Calculated properties

monoclinic AgZn₂InS₄(010) slab [Pc]
functional: the study of adsorption in HSE06 (starting from r²SCAN's structures)
ΔE_O* (HSE06): 2.44 eV
ΔE_S* (HSE06): 1.02 eV
difference in adsorption energies (O minus S) at the HSE06 level: 1.42 eV

NaNb9C6Se6 [P-31m], (0001) surface
functional: the study of adsorption in HSE06 (starting from r²SCAN's structures)
ΔE_O* (HSE06): 2.23 eV

orthorhombic Ba₃AlAs₃(001) slab [Cmce]
functional: the study of adsorption in HSE06 (starting from r²SCAN+rVV10's structures)
ΔE_O* (HSE06): 0.24 eV

cubic TlIn₇P₈(110) slab [F4̄3m]
functional: the study of adsorption in HSE06 (starting from r²SCAN+rVV10's structures)
remark: on one of two sides that nearly tie
ΔE_O* (HSE06): 0.94 eV
difference in adsorption energies (O minus S) at the HSE06 level: 0.97 eV

rhombohedral NaHf₃TaC₃Se₂(0001) slab [R3m]
functional: the study of adsorption in HSE06 (starting from r²SCAN's structures)
remark: on one of two sides that nearly tie
ΔE_O* (HSE06): 1.98 eV

stannite Cu2CdSnS4 [I-42m], (001) surface
functional: the study of adsorption in HSE06 (starting from r²SCAN+rVV10's structures)
ΔE_O* (HSE06): 2.66 eV
ΔE_S* (HSE06): 1.35 eV
difference in adsorption energies (O minus S) at the HSE06 level: 1.30 eV

tetragonal CdIn₂Te₄(102) slab [I4̄2m]
functional: the study of adsorption in HSE06 (starting from r²SCAN+rVV10's structures)
ΔE_O* (HSE06): 1.98 eV
ΔE_S* (HSE06): 0.10 eV
difference in adsorption energies (O minus S) at the HSE06 level: 1.88 eV

orthorhombic AlSi₂C₂N(010) slab [Pmn2₁]
functional: the study of adsorption in HSE06 (starting from r²SCAN's structures)
ΔE_O* (HSE06): 1.93 eV
ΔE_S* (HSE06): -0.25 eV
difference in adsorption energies (O minus S) at the HSE06 level: 2.18 eV

rhombohedral V₁₆Cd₈C₁₁(0001) slab [R3̄m]
functional: the study of adsorption in HSE06 (starting from r²SCAN's structures)
ΔE_O* (HSE06): 1.90 eV

rhombohedral ZnAl₄(0001) slab [R3̄m]
functional: the study of adsorption in HSE06 (starting from r²SCAN's structures)
ΔE_O* (HSE06): -1.74 eV

Sc2GaTe [P21/m], (001) surface
functional: the study of adsorption in HSE06 (starting from r²SCAN's structures)
ΔE_O* (HSE06): -2.23 eV

stage-1 CsC₈(0001) slab
functional: the study of adsorption in HSE06 (starting from r²SCAN's structures)
remark: on one of two sides that nearly tie
ΔE_O* (HSE06): 1.33 eV